Formula; Space group; Method; Energy of formation [eV/atom]
KTaF6; Fm-3m; MS2; -3.13
Cd4SSeTe2; P3m1; PBEsol+D3(BJ); -0.32
Rh5Mo3; Amm2; rev-vdW-DF2; -0.22
Al2Ru3Ta; P4/mmm; r2SCAN+SOC; -0.75
Al3Cu2Sr; P6/mmm; DFT (LDA); -0.32
AlGa2InSb4; Cm; DFT-r2SCAN; -0.23
La2NBi; P4/nmm; DFT-r2SCAN; -1.50
CdCuAgSiSe4; I-4; DFT-PBEsol; -0.34